With r2SCAN+rVV10, we obtain for the band of the Si-H stretch of SiH bonded to three Si (one mode per cell) at the reacting site before the step Si-H* + HfCl4 → Si-HfCl3* + HCl on H–Si(110) (one Si–H bond per surface Si) (1.3 nm² cell) a ⟨d⟩ of the stretching bonds of 1.495 angstrom and an axial component of the bond's Cartesian interatomic force constant of 15.8 eV/Å². With r2SCAN + T-matrix and Boltzmann transport, we obtain for interstitial F in diamond-cubic Ge [Fd-3m] (charge -1, no free-carrier scattering, 1e20 defects/cm³) (remark: this method missed its lab check on dopants that give free carriers) a mode-averaged phonon-defect scattering rate at 0.5 THz with only the interatomic force constants (IFCs) perturbed of 0.0051 ns⁻¹, a mode-averaged phonon-defect scattering rate at 1 THz with only the interatomic force constants (IFCs) perturbed of 0.099 ns⁻¹, a mode-averaged phonon-defect scattering rate at 1.5 THz with only the interatomic force constants (IFCs) perturbed of 1.2 ns⁻¹, a mode-averaged phonon-defect scattering rate at 2 THz with only the interatomic force constants (IFCs) perturbed of 52 ns⁻¹, a mode-averaged phonon-defect scattering rate at 3 THz with only the interatomic force constants (IFCs) perturbed of 24 ns⁻¹ and a mode-averaged phonon-defect scattering rate at 4 THz with only the interatomic force constants (IFCs) perturbed of 6.3 ns⁻¹. With LAK + Boltzmann transport with a constant mean free path, we obtain for Bi₂CuZr₆ [P6̄2m] (r2SCAN structure) (remark: the same calculation in r2SCAN missed its lab check; so anisotropic that a polycrystal's value can lie far from the mean) an ordinary R_H (B ∥ a, B → 0, 295 K) of 1.20 ×10⁻¹⁰ m³/C, a normal Hall coefficient at 295 K in a weak magnetic field parallel to c (negative for n-type conduction) of 34.1 ×10⁻¹⁰ m³/C and a directionally averaged low-field Hall coefficient R_0 at T = 295 K of 12.2 ×10⁻¹⁰ m³/C. With LAK on r2SCAN geometries, we obtain for As-substituted 3C-SiC (F-43m, 0.926% of the Si sublattice, dopant concentration 4.5×10²⁰ cm⁻³) (periodic array of neutral dopants, at the undoped r2SCAN lattice, no spin-orbit coupling) (remark: not checked against measurements) an E_F relative to the CB edge (undoped host, rigid bands, equal number of added electrons) of 0.295 eV and a DOS(E_F) of the pristine host under equivalent rigid-band electron doping of 2.4e+21 per eV per cm³. With CCSD(T)//ωB97X-D3(BJ), we obtain for the gas-phase dissociative electron attachment e⁻ + SnF(OH)2 → Sn(OH)2⁻ + F (remark: not checked against measurements) a 0 K thermochemical limit for the reaction of 2.33 eV. Calculations on N trapped at a vacancy of Sc in scandium trialuminide [Pm3̄m] with r2SCAN (remark: not checked against measurements) yield a base-10 logarithm of the number of vacancies per host atom needed to bind half of the nitrogen atoms at 100 °C of -4.6, a base-10 logarithm of the number of vacancies per host atom needed to bind half of the nitrogen atoms at 400 °C of -2.9 and a base-10 logarithm of the number of vacancies per host atom needed to bind half of the nitrogen atoms at 800 °C of -2.2. With ωB97X-D3(BJ), we obtain for gaseous WMe4 (name: tetramethyltungsten) a distance from the tungsten centre to a ligand carbon atom of 2.102 angstrom, a narrowest C–W–C angle of 109 ° and a largest angle subtended at W by two C atoms of 110 °. Calculations on the aqueous cleavage of the Si-O bond of Si(OSiH3)2(SiH3)-OSiH3 (a cluster model of silicon's native oxide) by water (3 further explicit waters, in pure water, associative path) with LC-ωPBE-D3(BJ)/SMD//B3LYP-D4 (remark: this method missed its lab check) yield a ΔG‡(25 °C, largest rise from reactants or any earlier minimum) of 94.5 kJ mol⁻¹ and a log10(k_Eyring/s⁻¹) per bond at 25 °C in pure water of -3.8.